Computed values

- HfTi3Ni4Ga2Bi2 (C2): DFT-r2SCAN heat of formation -0.48 eV per atom
- Pb2Cd2S3Te (Cm): PET-MAD-S 1.6 (machine-learned potential) heat of formation -0.63 eV per atom
- BaSrGa4O8 (Imm2), Sn substituting for Ga, 1 in 8: DFT-HSE06 calculated largest gap near EF 2.689 eV, calculated electronic gap between occupied and empty levels 0.997 eV, cell spin magnetic moment 1 μB, largest atomic spin magnetic moment 0.152 μB
- ordered Rb0.2K0.8F, (110) thin film, thickness ≈ 11 Å, indexed as {321} in the underlying cubic cell, Na substituted for the outermost K: HISS calculated energy gap 7.12 eV
- PtGaGe (F-43m), (110) face, t_film = 4.2 Å: DFT (LDA) E_vac − EF 4.91 eV
- La5Sn2O12 (C2/m): HSE12s electronic density of states near the Fermi level (within about 0.4 eV) 0.760 states/eV per atom
- AgAl6 (R-3m), neutral Al self-interstitial (Al(i)), 28 atoms/cell: DFT-r2SCAN electronic density of states near the Fermi level (within about 0.4 eV) 0.317 states/eV per atom
- Mg2Pd3Sb (P-3m1), (10-10) face, t_film = 11.7 Å: DFT-r2SCAN E_vac − EF 4.35 eV
- ZnAlSbTe (R3m), (11-20) face, t_film = 8.7 Å: DFT (LDA) ionization potential (IP) 5.19 eV
- MnRh6Ga (Pmmm), substitutional Si on the Ga site (Si(Ga)), 1/4 substitution: PET-OMat-S (machine-learned potential) substitutional energy -0.37 eV
- blue gold (AuIn2), substitutional Bi on the In site (Bi(In)), 1/16 substitution: DFT-r2SCAN unit-cell parameter a 6.608 Å, mean dopant–neighbour distance over the 4 closest atoms 2.934 Å, relative change in volume per atom 1.982 %
- hexagonal tungsten trioxide (P6/mmm), substitutional Ag on the W site (Ag(W)), 1/6 substitution: DFT-PBEsol substitutional energy 12.68 eV